- Al₃NP₂ in #115, under uniaxial strain of -1.5% in the [001] direction: r2SCAN meta-GGA calculated band gap 0.9 eV
- K₂GeCl₆ in #87, under +1.5% shear between [100] and [001]: HISS+SOC calculated band gap 3.9 eV
- Ca₂SrBaO₂Se₂ in #156, at the lattice parameters of BaSrCa₂O₂S₂: r2SCAN meta-GGA (remark: without LO-TO splitting) highest zone-center phonon 581 cm⁻¹
- Na3H2At in I4/mmm: r2SCAN+rVV10 formation energy -0.7 eV per atom